* an O vacancy with 2 N in place of 2 O beside it near the interface of amorphous SiO2 on amorphous InGaZnO4, 0.7 Å into the amorphous InGaZnO4 from interface 2: HSE06 hybrid DFT (remark: one site in one model; its depth differs with its charge; this method missed its lab check) transition level above valence band of amorphous InGaZnO4 (+2/+1) 0.98 eV
* near-interface C_O plus H in an a-Al2O3/a-InGaZnO4 stack, 1.2 Å into the amorphous InGaZnO4 from interface 1: TASK (remark: one site in one model; one charge is only metastable; the glass itself may hold the carrier; the passivant doesn't stay bonded at the defect; includes a wider rearrangement of the stack; an unsure charge correction; its depth differs with its charge; the same calculation in HSE06 missed its lab check) transition level above valence band of amorphous InGaZnO4 (+6/+5) -0.24 eV